First-principles data

alpha-bismuth telluride, iron interstitial by r²SCAN+rVV10 => nearest-neighbour Fe–Te distance, charge state +3 2.56 Å, nearest-neighbour Fe–Te distance, charge state +2 2.81 Å, nearest-neighbour Fe–Te distance, charge state +1 2.80 Å